Calculated properties

At the DFT (PBE) level, wurtzite-derived magnesium germanium nitride (-2.25% equibiaxial strain in (001), other strain components zero) shows a lowest optical phonon frequency at Γ (imaginary shown as negative) of 154.1 cm^-1, an average high-frequency dielectric constant of 4.894 and a zero-frequency electronic refractive index (directional average) of 2.212.
According to DFT-LDA, Tl5Bi3 (I4/mcm, no. 140) (uniaxial strain ∥ [100]: +0.75%) has a V/N of 29.2 Å³ per atom.
At the DFT (PBE) level, InGaSnO5 (P2/m, no. 10) shows a smallest first-neighbour distance of tin of 2.024 Å and a d_max from Sn to its first coordination shell of 2.154 Å.
At the DFT-LDA level, NaAg2PS4 (I-42m, no. 121) shows an electron band mass of 0.24 mₑ.